Simulation summary

[HSEsol] Tl2ZnF4 (thallium zinc fluoride) (I4/mmm, no. 139), +2% (001) biaxial strain: calculated electronic band gap = 4.87 eV
[r2SCAN+rVV10] Li7Cu intermetallic (Fmmm, no. 69): DOS within ~0.2 eV of E_F = 0.410 states/eV per atom
[evGW@r2SCAN] elemental silicon (C2/m, no. 12), +3.6% (010) biaxial strain: calculated electronic band gap = 1.34 eV [observed: unstrained Si (phase not stated): band gap = 1.12 eV (indirect, intrinsic)]
[r2SCAN] FePdNi intermetallic (Imm2, no. 44): DOS within ~0.2 eV of E_F = 0.579 states/eV per atom, avg. Fermi velocity v_F = 4.468 10⁵ m/s, spin polarization ratio near the Fermi energy = -56.12 %, maximum site-projected spin moment = 3.165 Bohr magnetons
[r2SCAN] scandium(III) bromide (P6_3/m, no. 176) (remark: doubtful): harmonic mean of the directional hole effective masses = 0.707 m0
[HSE12] barium hafnium sulfide (R-3, no. 148): calculated electronic band gap = 3.81 eV
[PET-OMat-S (machine-learned potential)] CoIn2 intermetallic (Fm-3m, no. 225): lowest optical-branch frequency at the BZ center (negative for an imaginary mode) = 136.3 1/cm
[SevenNet-0 (machine-learned potential)] WMo3N4 (tungsten molybdenum nitride) (C2/m, no. 12), +2% axial strain along [001] at fixed cross-section: energy difference ΔE with respect to the unstrained lattice = 5.673 meV atom⁻¹, σ (uniaxial, tension positive) = 8.900 GPa